Calculations on AgCdSbSe2 (space group P21/m) with GGA-PBEsol yield an energy of formation of -0.1 eV per atom.
With TM, we obtain for 2H-WTe2 (space group P63/mmc) (at 2 GPa) a median energy of the optical transitions of 3.405 eV.
With MS2, we obtain for Pt2YZr (space group P4/mmm) a density of states within about 0.2 eV of the Fermi level of 0.850 states/eV per atom and a mean Fermi velocity of 4.402 10⁵ m/s.
With PBEsol+SOC, we obtain for MnPRb (space group P4/nmm) a net moment of 0.5 μB per atom.